trigonal Si3Ge2Sn (space group #156), (11-20) surface plane, H-terminated 6.0 Å slab | PET-OMAD-S (machine-learned potential) | surface energy relative to the bulk and H2 molecules: 0.173 J/m²
ScAu3 (space group P63/mmc) | LAK | density of states within about 0.4 eV of the Fermi level: 0.461 states/eV per atom
ScInN2 (space group Pmmn) | PET-OMat-S (machine-learned potential) | shear modulus (Hill average): 100.9 GPa | Young's modulus (Hill average): 254.4 GPa | Poisson's ratio (Hill average): 0.261 | longitudinal speed of sound in a polycrystal: 7.008 km/s | transverse speed of sound in a polycrystal: 3.986 km/s | elastic Debye temperature: 571.8 K
NiAl2 (space group Immm), (001) surface, 8.0 Å film | r2SCAN meta-GGA | work function: 4.19 eV
orthorhombic Co3NiSi8 (space group #47), neutral vacant cobalt site (Va_Co) (site 1 of 2), 24 atoms per supercell | DFT (PBE) | density of states within about 0.4 eV of the Fermi level: 0.264 states/eV per atom
SnGeF4 (space group C2221) | SevenNet-0 (machine-learned potential) | formation energy: -2.18 eV per atom
rhombohedral Al2CS (space group #166), neutral antisite sulfur on the aluminum sublattice (S_Al), 28-atom cell, chemical potentials of the pure elements | WC (remark: doubtful: it includes the strain energy of another functional's geometry) | formation energy: 3.38 eV
cubic Fe3Sn (space group #225) | DFT-LDA (remark: doubtful: it includes the strain energy of another functional's geometry) | formation energy: 0.13 eV per atom